Computed values

β-Si3N4(0001) surface with 6.0 NH2 and 6.0 NH groups per nm², surface N atom (bonded to 2 H and Si, and to Al of the adsorbate; donating an H bond to N; level with the adsorbate-free surface's top heavy atom) beside intact adsorbed AlMe2(OiPr), adsorbate coverage of 0.67 per nm²; HSE06 ΔSCF on r2SCAN+rVV10 geometries (remark: its lab check passed, but had no case like this); core-level N 1s binding energy (from the vacuum level of the adsorbate-free surface, calibrated to one measured line) 402.93 eV; core-level N 1s binding-energy shift (relative to the substrate's own line) 2.49 eV
plasma-free (thermal) ALD of Mo on Mo(110) (pulse order: CpMo(CO)2(π-allyl), O2, H2), doses: 10 Pa for 2 s then 100 Pa for 10 s then 100 Pa for 10 s, with 5 s purges; a mean-field microkinetic model on rev-vdW-DF2 (worse than guessing on published processes) (remark: this model missed its lab check; the precursor already loosens a ligand as it lands; the model has no sink for the precursor's carbon, so any that stays limits growth; saturation is unsure, as dense layers rebuild the surface; self-limited growth); net Mo growth per cycle (400 °C) 1.2 atoms/nm²
thermal ALD of Ru on Ru(0001) from Ru(Me-amd)2(CO)2, then O2, doses: 10 Pa for 2 s then 100 Pa for 10 s, with 5 s purges, Me-amd: N,N'-dimethylacetamidinate; a mean-field microkinetic model on rev-vdW-DF2 (worse than guessing on published processes) (remark: this model missed its lab check; the model has no sink for the precursor's carbon, so any that stays limits growth; self-limited growth, with solid RuO2 favoured); net Ru growth per cycle (200 °C) 0.86 atoms/nm²
bare W(110), reaction Hf(NMe2)4 → Hf(NMe2)3* + NMe2* (Hf(NMe2)4 = tetrakis(dimethylamido)hafnium) at a full inhibitor layer of butanethiol (bound by BuSH → C4H9* + S* + ½ H2; 2.7 per nm²), 1.48 nm² cell; rev-vdW-DF2//r2SCAN+rVV10 (remark: not checked against measurements; the inhibitors move aside, over an unknown barrier); transition-state energy (relative to the separated reactants) 0.88 eV; activation barrier (from the adsorbed state) 1.65 eV; shift of the transition-state energy by the inhibitor (inhibited less uninhibited surface, each at its best site) 3.88 eV; reaction energy (from the separated reactants to the adsorbed products) -0.38 eV
oxidative addition RhH(CO)3(g) + H2O(g) → RhH2(OH)(CO)3(g); CCSD(T)//ωB97X-D3(BJ) (remark: the same calculation in ωB97M-V missed its lab check on transition metals' reaction enthalpies; a species has a lower, rearranged form); reaction enthalpy at 298 K 76.4 kJ/mol
CHC(ads) → C2(ads) + H(ads) on Si-terminated IrSi(011) (axes b < a < c); r2SCAN+rVV10//rev-vdW-DF2 (remark: the same calculation in rev-vdW-DF2 missed its lab check); activation barrier from the adsorbed reactant 2.15 eV
bare C54-TiSi2(001), Si atom (in SiH2; bonded to 2 H, and to 2 Si and Ti of the surface) of reacted SiH2Cl2 (split into SiH2 (on Si and Ti) and 2 × Cl (on Ti)), coverage 0.64 per nm²; RPBE ΔSCF on r2SCAN+rVV10 geometries (remark: its lab check passed, but had no case like this; the thin slab distorts; the surface is metastable, as it has a lower form; other products may be lower); core-level Si 2p3/2 binding energy (from the Fermi level, calibrated to one measured line) 99.44 eV; core-level Si 2p3/2 binding-energy shift (relative to the substrate's own line) 0.36 eV
bare a-InGaZnO4, Si atom (in H8NSi3; bonded to 3 H and N; Si-N 1.80 Å) of reacted trisilylamine (split into H8NSi3 (on O and Zn) and H (on Ga)), adsorbate coverage of 0.86 per nm²; HSE06 ΔSCF on r2SCAN+rVV10 geometries (remark: not checked against measurements; one small patch, and a learned potential made the glass; other products may be lower); core-level Si 2p3/2 binding-energy shift (relative to Si bonded to 3 H and N in gaseous SiH3(NSi2H6)) 0.30 eV
bare silicon (001) surface with a 2×1 reconstruction, band of the wag of SbH2 bonded to Si (one mode per cell) at the reacting site after the step SbH3(g) → SbH2* + H* (at the two atoms of one dimer (bare Si and bare Si)), lateral cell size 2.4 nm²; GGA-PBEsol (remark: not checked against measurements; the product may have lower forms; rough, from few k-points); infrared intensity (per cell, summed over both in-plane directions) 36 km/mol
dehydrated amorphous SiO2 with strained, exposed Si sites and 1.4 free OH/nm², C atom (in C7H5CoO2; bonded to O and Co) of reacted CoCp(CO)2 (inserted into a surface Si-O bond), adsorbate coverage of 0.69 per nm²; r2SCAN ΔSCF on r2SCAN+rVV10 geometries (remark: its lab check passed, but had no case like this; one small patch, and a learned potential made the glass; the surface is metastable, as it has a lower form; other products may be lower; less sure, as electrons probably drifted into a level that the hole pulls down); core-level C 1s binding energy (from the vacuum level of the adsorbate-free surface, calibrated to one measured line) 293.35 eV
HfO2:V,N (P21/c monoclinic) with 6.25% cation-site V and 3.12% anion-site N, fully relaxed, single Hf30V2O62N2 SQS; r2SCAN+rVV10; mean Bader charge of V 2.17 e; mean Bader charge of Hf 2.72 e; mean Bader charge of O -1.35 e; mean Bader charge of N -1.13 e
Pca2_1 Hf0.5Zr0.5O2 (111) slab in vacuum (4 cation layers), spontaneous polarization along c, Hf and Zr on alternating atomic planes, 1 F⁻ per 45 Å² added at the positive surface with an equal number of O exchanged for F at the negative one; r2SCAN+rVV10 (remark: the same calculation in HSE06 missed its lab check; the k-mesh can miss a band edge); ionisation energy (from the bulk band edge, polarization's positive face) 7.63 eV; ionisation energy (from the bulk band edge, polarization's negative face) 7.25 eV